DFT-r2SCAN run on CdBe4S5 (R3m) finished: calculated band gap = 2.30 eV
WC run on ZnSe (P4_2/mnm) finished: elastic constant C11 = 53.50 GPa, elastic constant C12 = 57.39 GPa, elastic constant C13 = 47.42 GPa, elastic constant C33 = 109.2 GPa, elastic constant C44 = 17.75 GPa